Simulation summary

When BiTl₂Ag₃O₆ [No. 12] (+1.6% (100) biaxial strain, out-of-plane dimension fixed) is calculated with DFT (PBEsol), the lowest optical phonon at the zone centre (negative if imaginary) is 19.80 cm⁻¹.